{"compound": "one Ge atom filling a monovacancy 2.3 Å beneath the Pd(111) surface", "method": "BEEF-vdW on rescaled rev-vdW-DF2 geometries", "remark": "the same calculation in rev-vdW-DF2 missed its lab check on pure metals", "reaction energy ΔE for host + Ge(s) → Ge-substituted host + Pd(s) [eV]": -1.68, "impurity segregation energy, E(this site) − E(same site type 4.5 Å deep) [eV]": -0.04}
{"compound": "one Br atom filling a monovacancy 3.0 Å beneath the Mo(100) surface", "method": "BEEF-vdW on rescaled rev-vdW-DF2 geometries", "remark": "the same calculation in rev-vdW-DF2 missed its lab check on pure metals", "substitutional formation energy E_f (μ_Br from gaseous HBr minus 1/2 H2, μ_Mo from bulk solid Mo) [eV]": 3.56, "impurity segregation energy, E(this site) − E(same site type 4.6 Å deep) [eV]": -0.71}
{"compound": "substitutional Ti at the Si site 3.8 Å below the Co/Si-terminated CoSi2(110) surface", "method": "RPBE on rescaled rev-vdW-DF2 geometries", "remark": "the same calculation in rev-vdW-DF2 missed its lab check on pure metals", "reaction energy ΔE for host + Ti(s) → Ti-substituted host + Si(s) [eV]": -0.26}
{"compound": "Ti_Al defect 4.4 Å beneath the Al/Ir-terminated (110) surface of IrAl", "method": "rev-vdW-DF2", "remark": "this method missed its lab check on pure metals", "reaction energy ΔE for host + Ti(s) → Ti-substituted host + Al(s) [eV]": -0.04}
{"compound": "N-terminated ε-TaN(10-11) with one Ta atom 0.9 Å below the surface replaced by O", "system": "off-site relaxation of O", "method": "RPBE on rescaled rev-vdW-DF2 geometries", "remark": "the same calculation in rev-vdW-DF2 missed its lab check on pure metals; a host atom moved far off its site; metastable, as the impurity lies over 1 eV lower away from the site", "ΔE for host + H2O(g) → host with O replacing one Ta + H2(g) + Ta(s) [eV]": 2.25}
{"compound": "one C atom filling a monovacancy 3.8 Å beneath the Ir(100) surface", "system": "off-site relaxation of C", "method": "rev-vdW-DF2", "remark": "this method missed its lab check on pure metals; the real surface reconstructs, unlike this one", "reaction energy for C substitution on the Ir site, consuming CH4(g) and producing 2 H2(g) and Ir(s) [eV]": 4.42}
{"compound": "substitutional Al on the Mo site in amorphous Mo2C", "system": "site average", "method": "RPBE on r2SCAN geometries", "remark": "not checked against measurements; a learned potential made the glass", "site-substitution energy against elemental bulk Al and Mo [eV]": -0.11}
{"compound": "Hf in place of one Sc atom 2.6 Å below the Al/Sc-terminated Al3Sc(111) surface", "method": "rev-vdW-DF2", "remark": "this method missed its lab check on pure metals", "reaction energy ΔE for host + Hf(s) → Hf-substituted host + Sc(s) [eV]": 0.18, "impurity segregation energy, E(this site) − E(same site type 4.9 Å deep) [eV]": -0.01}
{"compound": "Mo substituting for one Si atom at a depth of 2.1 Å in Sc-terminated ScSi(010)", "system": "axes c < a < b, Mo relaxes off the site", "method": "RPBE on rescaled rev-vdW-DF2 geometries", "remark": "the same calculation in rev-vdW-DF2 missed its lab check on pure metals; a host atom moved far off its site", "reaction energy ΔE for host + Mo(s) → Mo-substituted host + Si(s) [eV]": 2.53, "impurity segregation energy, E(this site) − E(same site type 5.4 Å deep) [eV]": -0.56}
{"compound": "Sb-substituted Cu(100) (one host atom replaced in the top layer)", "method": "rev-vdW-DF2", "remark": "this method missed its lab check on pure metals", "ΔE_sub (Sb from SbH3(g) − 3/2 H2(g), Cu to Cu(s)) [eV]": -2.48, "impurity segregation energy, E(this site) − E(same site type 5.4 Å deep) [eV]": -1.61}
{"compound": "substitutional Ti on the Mo site in amorphous MoN", "system": "site average", "method": "PBEsol on r2SCAN geometries", "remark": "not checked against measurements; a learned potential made the glass", "site-substitution energy against elemental bulk Ti and Mo [eV]": -2.09}
{"compound": "single Mo_Si defect 1.9 Å beneath the Si-terminated NbSi2(10-12) surface", "method": "BEEF-vdW on rescaled rev-vdW-DF2 geometries", "remark": "the same calculation in rev-vdW-DF2 missed its lab check on pure metals", "reaction energy ΔE for host + Mo(s) → Mo-substituted host + Si(s) [eV]": 1.72, "impurity segregation energy, E(this site) − E(same site type 4.1 Å deep) [eV]": -0.47}
{"compound": "Cl_Ni defect 0.5 Å beneath the Ni/Si-terminated (111) surface of NiSi", "system": "lattice constants ordered b < a < c, chlorine displaced from the site upon relaxation", "method": "rev-vdW-DF2", "remark": "this method missed its lab check on pure metals; metastable, as the impurity lies lower away from the site", "energy to replace nickel with chlorine, using ferromagnetic solid nickel and gas-phase HCl minus ½ H2 as reservoirs [eV]": 0.52}
{"compound": "As in place of one Ni atom 4.3 Å below the Al-terminated NiAl(100) surface", "method": "RPBE on rescaled rev-vdW-DF2 geometries", "remark": "the same calculation in rev-vdW-DF2 missed its lab check on pure metals; the clean slab may be magnetic", "E_sub (As from AsH3(g) − 3/2 H2(g), Ni to FM bulk Ni) [eV]": 2.30}
{"compound": "Al on Pd's site in amorphous Pd80Si20", "system": "mean over sites", "method": "RPBE on r2SCAN geometries", "remark": "not checked against measurements; a learned potential made the glass", "site-substitution energy against elemental bulk Al and Pd [eV]": -0.91}
{"compound": "C substituting for one Ir atom at a depth of 0.8 Å in Si-terminated IrSi(011)", "system": "lattice constants ordered b < a < c, carbon displaced from the site upon relaxation", "method": "rev-vdW-DF2", "remark": "this method missed its lab check on pure metals", "reaction energy for C substitution on the Ir site, consuming CH4(g) and producing 2 H2(g) and Ir(s) [eV]": 3.93}
{"compound": "MnP-type RhSi(011) slab in which one Rh atom 3.3 Å below the Si-terminated surface is replaced by P", "system": "unit cell with b < a < c", "method": "r2SCAN+rVV10 on rescaled rev-vdW-DF2 geometries", "remark": "the same calculation in rev-vdW-DF2 missed its lab check on pure metals; a whole plane shifted sideways, so it may depend on the slab's size", "ΔE_sub (P from PH3(g) − 3/2 H2(g), Rh to Rh(s)) [eV]": 2.94}
{"compound": "B in place of one Mo atom 2.3 Å below the Mo/Si-terminated tetragonal MoSi2(110) surface", "system": "B relaxes off the site", "method": "r2SCAN+rVV10 on rescaled rev-vdW-DF2 geometries", "remark": "the same calculation in rev-vdW-DF2 missed its lab check on pure metals; metastable, as the impurity lies lower away from the site", "ΔE_sub (B from BH3(g) − 3/2 H2(g), Mo to Mo(s)) [eV]": 3.79}
{"compound": "Ge in place of one Ti atom 1.0 Å below the Si-terminated C54-TiSi2(111) surface", "system": "axes a < b < c, Ge relaxes off the site", "method": "BEEF-vdW on rescaled rev-vdW-DF2 geometries", "remark": "the same calculation in rev-vdW-DF2 missed its lab check on pure metals; the clean surface is partly reconstructed", "reaction energy ΔE for host + Ge(s) → Ge-substituted host + Ti(s) [eV]": 2.18, "impurity segregation energy, E(this site) − E(same site type 4.7 Å deep) [eV]": -2.21}
{"compound": "Pt in place of one Ta atom 4.0 Å below the Al-terminated Al3Ta(110) surface", "method": "BEEF-vdW on rescaled rev-vdW-DF2 geometries", "remark": "the same calculation in rev-vdW-DF2 missed its lab check on pure metals", "reaction energy ΔE for host + Pt(s) → Pt-substituted host + Ta(s) [eV]": -0.20}
{"compound": "N-doped stepped Ru(10-15) (one substitutional dopant in the top plane)", "system": "off-site relaxation of N", "method": "BEEF-vdW on rescaled rev-vdW-DF2 geometries", "remark": "the same calculation in rev-vdW-DF2 missed its lab check on pure metals", "ΔE_sub (N from NH3(g) − 3/2 H2(g), Ru to Ru(s)) [eV]": 1.15, "impurity segregation energy, E(this site) − E(same site type 3.9 Å deep) [eV]": -2.61}
{"compound": "one Si atom filling a monovacancy 4.6 Å beneath the Pt(111) surface", "method": "BEEF-vdW on rescaled rev-vdW-DF2 geometries", "remark": "the same calculation in rev-vdW-DF2 missed its lab check on pure metals", "reaction energy ΔE for host + Si(s) → Si-substituted host + Pt(s) [eV]": -1.28}
{"compound": "Si in place of one Ru atom 0.2 Å below the Ru/Si-terminated CsCl-type RuSi(110) surface", "method": "BEEF-vdW on rescaled rev-vdW-DF2 geometries", "remark": "the same calculation in rev-vdW-DF2 missed its lab check on pure metals", "reaction energy ΔE for host + Si(s) → Si-substituted host + Ru(s) [eV]": 1.85, "impurity segregation energy, E(this site) − E(same site type 4.2 Å deep) [eV]": -1.62}
{"compound": "one O atom filling a monovacancy 2.2 Å beneath the Nb(110) surface", "system": "off-site relaxation of O", "method": "r2SCAN+rVV10 on rescaled rev-vdW-DF2 geometries", "remark": "the same calculation in rev-vdW-DF2 missed its lab check on pure metals; metastable, as a structure with a displaced host atom lies lower", "ΔE for host + H2O(g) → host with O replacing one Nb + H2(g) + Nb(s) [eV]": 0.41, "impurity segregation energy, E(this site) − E(same site type 4.6 Å deep) [eV]": 0.29}
{"compound": "one Cu atom filling a monovacancy 1.8 Å beneath the Rh(100) surface", "method": "rev-vdW-DF2", "remark": "this method missed its lab check on pure metals", "reaction energy ΔE for host + Cu(s) → Cu-substituted host + Rh(s) [eV]": 0.36, "impurity segregation energy, E(this site) − E(same site type 3.7 Å deep) [eV]": -0.05}
{"compound": "Sn in place of one Si atom 0.4 Å below the Si-terminated TaSi2(10-12) surface", "method": "r2SCAN+rVV10 on rescaled rev-vdW-DF2 geometries", "remark": "the same calculation in rev-vdW-DF2 missed its lab check on pure metals", "energy to substitute tin for silicon, with solid α-tin and solid silicon as reservoirs [eV]": -0.20, "impurity segregation energy, E(this site) − E(same site type 4.2 Å deep) [eV]": -1.94}
{"compound": "one Hf atom filling a monovacancy 4.6 Å beneath the Ta(110) surface", "method": "rev-vdW-DF2", "remark": "this method missed its lab check on pure metals", "reaction energy ΔE for host + Hf(s) → Hf-substituted host + Ta(s) [eV]": 0.38}
{"compound": "Sn in place of one Ni atom in the top plane of the ferromagnetic Ni(111) surface", "method": "BEEF-vdW on rescaled rev-vdW-DF2 geometries", "remark": "the same calculation in rev-vdW-DF2 missed its lab check on pure metals", "substitution energy (Sn taken from solid α-Sn, Ni returned to ferromagnetic solid Ni) [eV]": -1.45, "impurity segregation energy, E(this site) − E(same site type 4.0 Å deep) [eV]": -1.44}
{"compound": "one Pt atom replacing one Si atom 2.5 Å under the Si-terminated (112) face of WSi2 in its tetragonal form", "method": "rev-vdW-DF2", "remark": "this method missed its lab check on pure metals; metastable, as a structure with a displaced host atom lies over 1 eV lower", "reaction energy ΔE for host + Pt(s) → Pt-substituted host + Si(s) [eV]": 1.43, "impurity segregation energy, E(this site) − E(same site type 4.4 Å deep) [eV]": -0.44}
{"compound": "substitutional Cu on the Ru site in amorphous Ru80P20", "system": "site average", "method": "r²SCAN", "remark": "not checked against measurements; a learned potential made the glass", "site-substitution energy against elemental bulk Cu and Ru [eV]": 0.29}
{"compound": "Br substituting for one Ru atom at a depth of 4.3 Å in Al-terminated RuAl(100)", "method": "rev-vdW-DF2", "remark": "this method missed its lab check on pure metals", "substitutional formation energy E_f (μ_Br from gaseous HBr minus 1/2 H2, μ_Ru from bulk solid Ru) [eV]": 3.42}
{"compound": "S in place of one Al atom 2.4 Å below the Al(111) surface", "system": "S relaxes off the site", "method": "r2SCAN+rVV10 on rescaled rev-vdW-DF2 geometries", "remark": "the same calculation in rev-vdW-DF2 missed its lab check on pure metals", "ΔE for host + H2S(g) → host with S replacing one Al + H2(g) + Al(s) [eV]": 0.48, "impurity segregation energy, E(this site) − E(same site type 4.7 Å deep) [eV]": -0.24}